{"compound": "InGaZnO4 in the amorphous phase", "system": "O atom (bonded to 1 In, 1 Ga and 1 Zn; 2.74 Å from the defect) at interstitial H (charge -1; as H on metal; nearest metals Zn at 1.6 Å, Zn at 1.7 Å, Zn at 3.0 Å, Ga at 3.1 Å and Zn at 3.2 Å)", "method": "LAK on r²SCAN geometries", "remark": "such values missed their lab check; a learned potential made the glass; usually not the lowest form at this charge", "nuclear quadrupole coupling constant C_Q of ¹⁷O [MHz]": 4.08}
{"compound": "AbA-CbC-stacked bilayer of Janus MoSSe (Se-Mo-S, bottom to top) on WSe2", "system": "sites labeled bottom to top, uppercase for anions and lowercase for cations, strained to the same lattice parameter", "method": "r²SCAN+rVV10", "remark": "not checked against measurements", "stacking energy relative to AbA BaB [meV per unit cell]": 23.35, "interlayer gap Δz between the interfacial atomic planes [Å]": 3.394, "potential step (top vacuum minus bottom vacuum) [mV]": -753.7, "rigid-layer shear mode frequency [cm⁻¹]": 10.8, "rigid-layer breathing mode frequency [cm⁻¹]": 26.2, "2D electron density lost by the bottom layer to the top layer [×10¹² cm⁻²]": 0.65}
{"compound": "bare (110) face of copper", "system": "reaction SiMe3(NMe2) → SiMe3* + NMe2* (SiMe3(NMe2) = (dimethylamino)trimethylsilane), lateral cell area: 1.08 nm²", "method": "r²SCAN+rVV10", "remark": "not checked against measurements", "energy change of reaction from isolated reactants to adsorbed products [eV]": -1.12}
{"compound": "amorphous HfO2 with an unpassivated surface", "system": "etch step CH2F2(g) → CH2F (on 1 Hf and 1 O) + F (on 1 Hf) (CH2F2 breaking its C-F bond), lateral cell area of 1.19 nm²", "method": "transition-state theory on rev-vdW-DF2//r²SCAN+rVV10", "remark": "not checked against measurements; one patch of a glass that a learned potential made", "log10 of the gas-surface reaction rate per open site in s⁻¹ at 1 Torr and 250 °C, gas phase as the initial state": 2.2, "log10 of the gas-surface reaction rate per open site in s⁻¹ at 1 Torr and 600 °C, gas phase as the initial state": 2.0, "base-10 logarithm of the forward rate constant in s⁻¹ at 25 °C, with the adsorbed state as the initial state": 1.5, "base-10 logarithm of the forward rate constant in s⁻¹ at 250 °C, with the adsorbed state as the initial state": 6.1, "base-10 logarithm of the forward rate constant in s⁻¹ at 600 °C, with the adsorbed state as the initial state": 8.6}
{"compound": "Se + Bi system (two neutral atoms in free space)", "system": "lowest electronic state obtained, classical binary collision, repulsive part of the potential only, energy in the centre-of-mass frame", "method": "scalar-relativistic r²SCAN", "remark": "not checked against measurements", "transport cross section at 100 eV [Å²]": 5.31, "transport cross section at 300 eV [Å²]": 3.41, "transport cross section at 1000 eV [Å²]": 1.94, "transport cross section at 3000 eV [Å²]": 1.06}
{"compound": "the Σ3 (110)/(114)[1-10] asymmetric tilt grain boundary in rock-salt HfN", "method": "DFT (PBEsol)", "remark": "not checked against measurements; a lower structure may exist", "grain boundary formation energy [J m⁻²]": 1.196}
{"compound": "amorphous Ga-Zn oxide (Ga:Zn = 1:1)", "system": "O vacancy (charge +1; the missing O was bonded to 1 Ga and 3 Zn; nearest metals Zn at 1.6 Å, Zn at 1.7 Å, Zn at 2.4 Å, Ga at 3.1 Å and Ga at 3.3 Å)", "method": "HSE06 hybrid DFT", "remark": "not checked against measurements; a learned potential made the glass", "energy measured from the midpoint of the two neighbouring charge states' energies (never thermodynamically stable if positive) [eV]": 0.44}
{"compound": "SiIN(C(CH3)(NCH3))(CH3)* → Me-amd* + SiI* on the Si-terminated CoSi2(111) surface", "system": "Me-amd: N,N'-dimethylacetamidinate", "method": "rev-vdW-DF2", "remark": "not checked against measurements", "reaction energy with each species adsorbed separately [eV]": 0.20}
{"compound": "amorphous Si3N4 film surface with NH2 and NH site densities of 4.3 and 4.3 nm⁻², respectively", "system": "reaction Ru(tmm)(CO)3 → Ru(tmm)(CO)2* + CO (Ru(tmm)(CO)3 = tricarbonyl(trimethylenemethane)ruthenium) at a full inhibitor layer of butylamine (bound by BuNH2 → C4H11N*; 1.7 per nm²), A = 1.16 nm², P = 10 Pa", "method": "transition-state theory on optB88-vdW//r²SCAN+rVV10", "remark": "not checked against measurements; an unconfirmed saddle; its edge-sharing tetrahedra may be unusually reactive; one patch of a glass that a learned potential made; the reference layer relaxed to a lower form; the slab has a lower form; with estimated vibrations", "log10 of the forward rate constant from the adsorbed state (s⁻¹) at 250 °C": -3.9}
{"compound": "cubic Ir", "space_group": "No. 225", "system": "freestanding 0.39-nm-thick (100)-oriented thin film, number of atomic layers: 2, T: 300 K, transport axis: [011]", "method": "PBEsol + non-self-consistent spin-orbit coupling on rescaled r²SCAN geometries", "remark": "not checked against measurements; the relaxation wasn't fully converged; functionals differ widely on its moments", "ballistic conductance per unit width for a Fermi level shift of -0.2 eV [G₀/nm]": 10.1, "ballistic conductance per unit width for a Fermi level shift of -0.1 eV [G₀/nm]": 10.8, "ballistic conductance per unit width for a Fermi level shift of +0.1 eV [G₀/nm]": 10.0, "ballistic conductance per unit width for a Fermi level shift of +0.2 eV [G₀/nm]": 8.80}
{"compound": "dissociation of gas-phase SbH⁺ into Sb⁺ and H", "method": "ωB97M-V//ωB97X-D3(BJ)", "remark": "not checked against measurements; an atom's spin-orbit lowering may be too small", "ΔE of dissociation at 0 K [eV]": 2.53}
{"compound": "SiHMe3 adsorbed on Si(100)-(2×1), with one NH2 and one H on each dimer, and every NH2 on the same side of the row", "system": "molecularly adsorbed at 0.85 per nm²", "method": "r²SCAN+rVV10", "minimum nonbonded H(ads)···H(surf) distance [Å]": 2.21}
{"compound": "gaseous TiF4(OMe2)", "system": "name: (dimethyl ether)tetrafluorotitanium", "method": "ωB97M-V without VV10//ωB97X-D3(BJ)", "μ_tot [D]": 4.89}
{"compound": "the reactant complex of the gas-phase protolysis Ir(EtCp)(chd) + HCl → Ir(chd)Cl + EtCpH", "system": "singlet; EtCpH: 1-ethylcyclopentadiene, chd: 1,3-cyclohexadiene", "method": "PBE0-D3(BJ)//ωB97X-D3(BJ)", "remark": "not checked against measurements", "enthalpy at 298 K with respect to the infinitely separated reactants [kJ mol⁻¹]": -28.5}
{"compound": "amorphous multicomponent oxide with In, Ga and Zn cations in a mole ratio of 10:1:1", "system": "In atom (bonded to 5 O; to 6 O without the defect; 2.46 Å from the defect) at interstitial H (charge -1; as H on metal; nearest metals In at 1.9 Å, In at 2.2 Å, In at 2.5 Å, In at 3.4 Å and In at 3.6 Å)", "method": "LAK on r²SCAN geometries", "remark": "such values missed their lab check, which had only other elements; a learned potential made the glass; usually not the lowest form at this charge; includes a lasting rearrangement of the glass", "QCC C_Q for In-115 [MHz]": -118}
{"compound": "the reaction AlF2* → AlF* + F* on Al-terminated γ-TiAl(110)", "method": "rev-vdW-DF2", "dTS(Al-F), breaking bond [Å]": 3.34, "magnitude of the imaginary frequency at the transition state in the rigid-slab approximation [cm⁻¹]": 104, "transition-state net Bader charge of the adsorbate [e]": -1.21, "ZPE(TS) − ZPE(reactant state) [eV]": -0.02}
{"compound": "trimethylsiloxy-functionalized α-cristobalite SiO2(101) (2.4 OSiMe3 and 2.4 OH per nm²) with adsorbed N2O", "system": "molecularly adsorbed at 0.61 per nm²", "method": "r²SCAN+rVV10", "remark": "not checked against measurements; one of several forms of this termination; at best metastable, as a reacted form is lower in r2SCAN+rVV10", "electronic adsorption energy ΔE_ads, exothermic negative [eV]": -0.37}
{"compound": "bare Co(0001)", "system": "ordered monolayer of the thiol C4H10S (R-SH → RS* + ½ H2, R = butyl), 4.76 molecules per nm², 1 per cell", "method": "rev-vdW-DF2", "number of gauche defects in the chains [per cell]": 0, "average number of molecule–surface bonds [per molecule]": 3, "mean d(S_mol–Co_surf) [Å]": 2.26}
{"compound": "cubic Mo", "space_group": "No. 229", "system": "point defect Au_Mo", "method": "r²SCAN + defect scattering theory", "residual resistivity increase per at.% of defects, dilute limit [μΩ cm per at.%]": 7.06}
{"compound": "bare (0001) face of ruthenium", "system": "reaction RuCp2 → C10H9Ru* + H* (by C-H scission; RuCp2 = bis(cyclopentadienyl)ruthenium) at a full inhibitor layer of acetic acid (bound by AcOH → C2H3O2* + ½ H2; 7.6 per nm²), less one molecule per cell,, lateral cell area: 1.57 nm²", "method": "rev-vdW-DF2//r²SCAN+rVV10", "remark": "not checked against measurements", "transition-state energy relative to the separated reactants [eV]": 2.58, "barrier height measured from the adsorbed state [eV]": 2.98, "ΔETS, inhibited minus uninhibited surface, each at its best site [eV]": 4.30, "energy change of reaction from isolated reactants to adsorbed products [eV]": 2.42}
{"compound": "amorphous In-Ga oxide (In:Ga = 1:2)", "system": "O atom (bonded to 2 In and 1 Ga at 1.84 to 2.21 Å) (the higher in coupling of 2 such), defect-free, quenched sample 2", "method": "LAK on r²SCAN geometries", "remark": "such values missed their lab check; a learned potential made the glass", "nuclear quadrupole coupling constant C_Q of ¹⁷O [MHz]": 4.82}
{"compound": "Al_Hf–V_O pair at the 180° domain wall lying in the (010) plane of the polar o-phase (Pca2₁) of Hf0.5Zr0.5O2", "system": "with the tetragonal pattern reversed and the polar layers in register, which is locally Pbca, cations ordered in planes that alternate along c, charge +1, defect at (0, 0, 0) and (-0.25, -0.25, 0.25) of the non-polar parent's cell, 3-fold O site, one defect per 53 Å² of wall", "method": "LDA on r²SCAN+rVV10 geometries", "remark": "not checked against measurements; uncorrected for its images' field, which can attract the wall", "defect–domain-wall binding energy (positive = attractive) [eV]": 0.032, "magnitude of the defect energy difference between the two domains [eV]": 0.001}
{"compound": "amorphous multicomponent oxide with In, Ga and Zn cations in a mole ratio of 1:1:2", "system": "H atom (neighbours Zn at 1.67 Å (which has 4 O), In at 1.90 Å (5 O); nearest O at 2.37 and 2.50 Å) at interstitial H (charge -1; as H on metal; nearest metals Zn at 1.7 Å, In at 1.9 Å, Zn at 2.3 Å, Zn at 2.9 Å and Ga at 3.1 Å)", "method": "r2SCAN meta-GGA", "remark": "such values missed their lab check, which had only other elements; a learned potential made the glass; usually not the lowest form at this charge; includes a lasting rearrangement of the glass", "²H QCC (C_Q) [MHz]": 0.079, "electric field gradient asymmetry parameter": 0.12}
{"compound": "the aqueous equilibrium [Fe(C2O4)(H2O)4]⁺ + C2O4²⁻ ⇌ [Fe(C2O4)2(H2O)2]⁻ + 2 H2O", "system": "ligand, in any protonation state: oxalate", "method": "LC-ωPBE-D3(BJ)/SMD//B3LYP-D4 with no outer waters", "remark": "the same calculation in ωB97M-V/SMD missed its lab check; the method's mean absolute error on like measurements is 8.8 log units", "base-10 logarithm of the binding constant K at 25 °C": 20.8}